Calculated properties

| Formula | System | Functional | Remark | Result |
|---|---|---|---|---|
| SiFN(CH3)2(ads) → SiN(CH3)2(ads) + F(ads) on Si-terminated tetragonal MoSi2(112) | - | harmonic transition-state theory on r2SCAN+rVV10//rev-vdW-DF2 | the same calculation in rev-vdW-DF2 missed its lab check on barriers; the surface itself rearranges | log10 of the rate constant of the forward reaction in s⁻¹ at 200 °C 2.3; log10 of the rate constant of the forward reaction in s⁻¹ at 300 °C 4.4; log10 of the rate constant of the forward reaction in s⁻¹ at 400 °C 5.8 |
| carbon-depositing step COH* → OH* + C* on mixed silicon/titanium-terminated Ti5Si3(0001) | - | harmonic transition-state theory on r2SCAN+rVV10//rev-vdW-DF2 | the same calculation in rev-vdW-DF2 missed its lab check on barriers; run without spin, with rev-vdW-DF2's change with spin added; the program warned about an electronic state | log10 of the rate constant of the forward reaction in s⁻¹ at 200 °C 8.2; log10 of the rate constant of the forward reaction in s⁻¹ at 300 °C 9.0; log10 of the rate constant of the forward reaction in s⁻¹ at 400 °C 9.7; log10 of the reverse rate constant in s⁻¹ at 300 °C, per site at unit coverages -13.0 |
| the reaction BF2* → BF* + F* on Ru(0001) | - | harmonic transition-state theory on r2SCAN+rVV10//rev-vdW-DF2 | the same calculation in rev-vdW-DF2 missed its lab check on barriers | log10 of the rate constant of the forward reaction in s⁻¹ at 200 °C 5.2; log10 of the rate constant of the forward reaction in s⁻¹ at 300 °C 6.5; log10 of the rate constant of the forward reaction in s⁻¹ at 400 °C 7.5; log10 of the reverse rate constant in s⁻¹ at 300 °C, per site at unit coverages 7.3 |
| chlorine-assisted abstraction NH3* + Cl* → NH2* + HCl* on Mo(110) precovered with 8.9 Cl per nm² | periodic surface cell of 1.12 square nanometres | harmonic transition-state theory on rev-vdW-DF2 | this method missed its lab check on clean surfaces' barriers; the layer rearranges into a higher form than its reference, and a lower one may exist; the barrier may be too high, as the path starts above the reactants' lowest state | 200 °C forward rate constant per site at unit coverages, log10(k/s⁻¹) 3.2; 300 °C forward rate constant per site at unit coverages, log10(k/s⁻¹) 5.0; 400 °C forward rate constant per site at unit coverages, log10(k/s⁻¹) 6.2 |